Simulation summary

formula & space group & case & method & result \\
\hline
ordered SiSe0.5S1.5 & P-3m1, #164 & - & r2SCAN+D3(BJ) & mean atomic volume 19.0 Å3/atom \\
LaScPt2Zn & I-4m2 & -1.5% biaxial strain in the (001) plane & PET-OMAD-S (machine-learned potential) & strain energy 3.849 meV atom⁻¹; ⟨σ∥⟩ (tension positive) -2.289 GPa \\